lanthanum magnesium hafnium oxide (La2MgHfO6) [#148] by HSE06 -> computed bandgap 6.27 eV
Ti2MoTc3 [P4/mmm] by r²SCAN -> Drude plasma frequency 5.46 eV, square root of the mean-square Fermi velocity 4.83 ×10⁵ m/s, product of resistivity and mean free path 9.64 ×10⁻¹⁶ Ω m², lowest plasma frequency ω_p 4.88 eV, largest intraband plasma frequency 5.73 eV, ρ × λ (best axis) 9.12 ×10⁻¹⁶ Ω m²
Sc8PdAu2 intermetallic [#12] by r²SCAN -> Sc 3d contribution to N(E_F) in states per eV per Sc atom 0.47, Pd 4d contribution to N(E_F) in states per eV per Pd atom 0.21, Au 5d contribution to N(E_F) in states per eV per Au atom 0.055
cesium ytterbium chloride (CsYbCl3) [#221] by r2SCAN+rVV10 -> bulk/shear modulus ratio 1.72, speed of longitudinal sound waves 3.51 km/s, transverse acoustic velocity 2.01 km/s, average acoustic velocity 2.23 km/s, θ_Debye 212 K, minimum lattice thermal conductivity κ_min 0.43 W/(m K)
barium lanthanum indium selenide (BaLa2In2Se7) [#55] by r2SCAN+rVV10 -> ΔE_f -1.72 eV/atom
MgCo4Ga5 intermetallic [#123] by r²SCAN -> mean atoms-in-molecules (AIM) basin volume for Mg 6.5 Å³, mean atoms-in-molecules (AIM) basin volume for Co 12.1 Å³, mean atoms-in-molecules (AIM) basin volume for Ga 14.9 Å³
apatite-type NaSr3Y(PO4)3F [#147] by r²SCAN -> fluorine electric field gradient (V_zz) -0.64 ×10²¹ V/m², F-site field-gradient asymmetry parameter 0.00
MoCo3Ga2 intermetallic [#123] by r²SCAN -> logarithmic volume derivative of the magnetic moment 3.23, bulk modulus (K) 170 GPa
lanthanum iridium sulfide (La2IrS5) [#55] by HSE06 -> maximum absolute local magnetic moment on Ir (atomic-sphere integration) 0.30 μ_B
CaYCuTe2S [#63] by r2SCAN + SOC -> r2SCAN gap with SOC 0.64 eV
Sc2Hf2Sn2N [I4/mmm] by r²SCAN -> ΔE_f -0.96 eV/atom
Zr6CO [P-31c] by r²SCAN -> mean imaginary part of the interband dielectric function from 800 to 2500 nm 35
cesium lithium lead sulfide (CsLiPbS2) [#12] by r2SCAN+rVV10 -> n(Cs 5p) per atom summed over filled states 5.9, normalized first moment of the occupied Cs 5p projected density of states about the VBM -8.26 eV, n(Pb 6s) per atom summed over filled states 1.8, normalized first moment of the occupied Pb 6s projected density of states about the VBM -6.95 eV, n(Pb 6p) per atom summed over filled states 1.8, n(S 3p) per atom summed over filled states 5.0
Sc5Mg4Al intermetallic [#123] by r²SCAN -> mean atoms-in-molecules (AIM) basin volume for Sc 17.0 Å³, mean atoms-in-molecules (AIM) basin volume for Mg 26.2 Å³, mean atoms-in-molecules (AIM) basin volume for Al 34.0 Å³
CaZn3 intermetallic [#166] by r²SCAN -> reflectivity (450 nm) 58 %, reflectivity (550 nm) 74 %, reflectivity (633 nm) 78 %, reflectivity (650 nm) 78 %
CaY6Se8 [Fm-3m] by r2SCAN+rVV10 -> atomic volume 25.1 Å³/atom
LaMgCu2Al intermetallic [#119] by r²SCAN -> n(La 5d) per atom summed over filled states 2.4, centroid of the occupied La 5d PDOS (E_F = 0) -2.00 eV, n(La 4f) per atom summed over filled states 0.2, centroid of the occupied La 4f PDOS (E_F = 0) -1.52 eV, n(Cu 3d) per atom summed over filled states 9.7, centroid of the occupied Cu 3d PDOS (E_F = 0) -3.22 eV
Mn4(P4O13)(PO4)(P2O7) [#2] by r2SCAN+U -> modulus of rigidity (G) 40.9 GPa, modulus of elasticity 103 GPa, ν 0.26, D_calc 3.14 g/cm^3, bulk modulus (K) 71.0 GPa, universal anisotropy 0.85
calcium bismuth tin oxide (CaBi2SnO8) [#65] by r²SCAN -> modulus of rigidity (G) 65.7 GPa, modulus of elasticity 171 GPa, ν 0.30, D_calc 7.19 g/cm^3, bulk modulus (K) 141 GPa, universal anisotropy 2.5
Gd2H4S [R-3m] by r2SCAN shifted to the HSE06 gap -> refractive index n (λ → ∞) 2.62, optical permittivity ε_opt 6.85, RI at 589 nm 2.99, static electronic birefringence 0.163, birefringence Δn at 589 nm 0.434, photon energy hν at the 1 per micron onset of direct absorption 2.22 eV
YAu3Ga3 [P21/m] by r²SCAN -> reflection dip wavelength λ_dip 480 nm, reflectivity at the dip 56 %
lithium cadmium uranium selenide (Li2CdUSe4) [#10] by HSE06 -> computed minimum direct band gap 2.17 eV
ScMgRuPd intermetallic [#99] by r²SCAN -> ε_1 at 633 nm -8.0, imaginary dielectric function ε_2(633 nm) 16
Ca12Bi4PN3 [#229] by r2SCAN+rVV10 -> average electron effective mass 0.30 m₀